| formula | symmetry | system | method | median phonon group velocity (heat-carrying modes, minimum-κ direction) [km/s] | median lifetime of heat-carrying phonons along the direction of lowest thermal conductivity [ps] |
|---|---|---|---|---|---|
| NaInSe2 | R-3m | at 300 K | r2SCAN | 1.1 | 4.7 |